First-principles data

1. ZnSnP2 (P-4m2), +2% biaxial strain in the (001) plane, other dimensions held: MS2 strain energy E$_s$ 8.392 meV per atom, ⟨σ$_∥$⟩ (tension positive) 3.130 GPa
2. orthorhombic Ba$_2$GeSe$_4$ (Ama2), -2.4% biaxial strain in the (001) plane, other dimensions held: PET-OMAD-S (machine-learned potential) strain energy E$_s$ 6.503 meV per atom, ⟨σ$_∥$⟩ (tension positive) -1.466 GPa
3. orthorhombic gallium orthotantalate (Cmmm), +3% uniaxial strain along [010], other dimensions held: optB88-vdW strain energy E$_s$ 7.148 meV per atom, tension-positive uniaxial stress 6.783 GPa
4. orthorhombic CsKPdCl$_4$ (Pmmm), -3% biaxial strain in the (001) plane: PET-MAD-S 1.6 (machine-learned potential) strain energy E$_s$ 5.842 meV per atom, ⟨σ$_∥$⟩ (tension positive) -0.990 GPa